Computed values

Cu3GeSe4 [I-42m] by r2SCAN => ρ_calc 5.70 g cm⁻³, E_hull (compound itself excluded from the hull) -15 meV per atom, crystal binding energy relative to isolated atoms 3.52 eV per atom, DOS at the Fermi level 0.52 per eV per atom